Simulation summary

We ran HSE on the orthorhombic TiTaNi$_{2}$Si$_{2}$(010) surface (No. 38) (3.9 Å thin film) and found that its computed band gap E$_{g}$ is 0.00 eV.
We ran r²SCAN on monoclinic ordered Hg$_{0.5}$Zn$_{0.5}$S (No. 8) and found that its computed band gap E$_{g}$ is 0.90 eV.
We ran r2SCAN+rVV10 on hexagonal Sr$_{2}$NiCu (No. 194) and found that its computed band gap E$_{g}$ is 0.00 eV.
We ran HSE on tetragonal HfScMn$_{4}$Al$_{8}$ (No. 123) and found that its computed band gap E$_{g}$ is 0.00 eV.
We ran GGA-PBEsol on the (110) surface of Co2GaGe (Fm-3m) (8.1 Å film) and found that its computed band gap E$_{g}$ is 0.00 eV.
When the hexagonal ZrCuGa(11$\bar{2}$0) surface (No. 187) (8.3 Å thin film) is calculated with HISS, the computed band gap E$_{g}$ is 0.00 eV.
When rhombohedral Sc$_{4}$C$_{2}$F (No. 166) is calculated with HSE, the computed band gap E$_{g}$ is 0.00 eV.
When hexagonal La$_{5}$ZnPb$_{3}$ (No. 193) is calculated with HSE, the computed band gap E$_{g}$ is 0.00 eV.
We ran GGA-PBEsol on trigonal ordered K$_{2.5}$Na$_{0.5}$P (No. 156) and found that its computed band gap E$_{g}$ is 0.20 eV.
We ran HSE on monoclinic YSeO$_{3}$F (No. 14) and found that its computed band gap E$_{g}$ is 5.90 eV.
When monoclinic Pb$_{2}$SnSTe$_{2}$ (No. 8) is calculated with HSE03, the computed band gap E$_{g}$ is 0.48 eV.
When the monoclinic In$_{2}$TiF$_{6}$(010) surface (No. 12) (7.5 Å thin film) is calculated with HSE, the computed band gap E$_{g}$ is 2.83 eV.
We ran LDA+U on tetragonal SnPbTi$_{2}$O$_{6}$ (No. 107) and found that its computed band gap E$_{g}$ is 1.65 eV.
When NpSeO5 (P21/m) is calculated with HISS, the computed band gap E$_{g}$ is 4.27 eV.
When a thin film exposing the (110) face of ordered Hf$_{0.5}$Zr$_{0.5}$Ag (~7 Å thick) is calculated with HISS, the computed band gap E$_{g}$ is 0.00 eV.
We ran r2SCAN+D3(BJ) on Cu8Li3Zn3 (C2/m) and found that its computed band gap E$_{g}$ is 0.00 eV.
When the monoclinic Ba$_{4}$Sr$_{2}$Ca$_{3}$(010) surface (No. 12) (4.7 Å thin film) is calculated with HSE, the computed band gap E$_{g}$ is 0.00 eV.
When the tetragonal YCo$_{2}$P$_{2}$(100) surface (No. 129) (3.9 Å thin film) is calculated with GGA-PBEsol, the computed band gap E$_{g}$ is 0.00 eV.
When the monoclinic MgIn$_{2}$(001) surface (No. 15) (6.9 Å thin film) is calculated with GGA-PBEsol, the computed band gap E$_{g}$ is 0.00 eV.
We ran HSE on the (001) surface of Au8InSn2 (C2/m) (6.4 Å film) and found that its computed band gap E$_{g}$ is 0.00 eV.
We ran DFT-LDA on a two-dimensional (2D) nanosheet of tetragonal Nb$_{2}$Se (No. 129) (layer count 3) and found that its computed band gap E$_{g}$ is 0.00 eV.
We ran HSE12s on monoclinic In$_{2}$B$_{2}$PAs$_{3}$ (No. 8) and found that its computed band gap E$_{g}$ is 0.38 eV.
We ran r2SCAN-L on monoclinic Ca$_{2}$IrRhO$_{6}$ (No. 12) and found that its computed band gap E$_{g}$ is 0.00 eV.
We ran HSEsol on the tetragonal ordered Cd$_{0.2}$Hg$_{0.8}$Se$_{0.4}$Te$_{0.6}$(100) surface (No. 119) (6.8 Å thin film) and found that its computed band gap E$_{g}$ is 1.09 eV.
When the tetragonal KMnCl$_{3}$(100) surface (No. 127) (10.3 Å thin film) is calculated with HSE03 (remark: not the ground state), the computed band gap E$_{g}$ is 3.86 eV.
When a two-dimensional (2D) nanosheet of orthorhombic ordered GeSe$_{0.5}$Te$_{0.5}$ (No. 26) (1L nanosheet) is calculated with rev-vdW-DF2, the computed band gap E$_{g}$ is 0.81 eV.
When orthorhombic Sc$_{2}$Co$_{2}$Si (No. 71) is calculated with HSE, the computed band gap E$_{g}$ is 0.00 eV.
When the monoclinic Ti$_{2}$Nb$_{2}$In(110) surface (No. 12) (12.7 Å thin film) is calculated with HSE12s, the computed band gap E$_{g}$ is 0.00 eV.
We ran HISS on tetragonal Sr$_{2}$Sc$_{2}$Bi$_{2}$S (No. 139) and found that its computed band gap E$_{g}$ is 0.00 eV.
When a thin film exposing the (11$\bar{2}$0) face of BaYZn$_{2}$Ge$_{2}$ (~8 Å thick, indexed on the ordered crystal's axes, outermost Zn replaced by Hg) is calculated with r²SCAN, the computed band gap E$_{g}$ is 0.00 eV.
When Y4SiPTe2 (P2/m) is calculated with GGA-PBEsol, the computed band gap E$_{g}$ is 0.00 eV.
When BaCoGe (P4/nmm) is calculated with HSEsol, the computed band gap E$_{g}$ is 0.00 eV.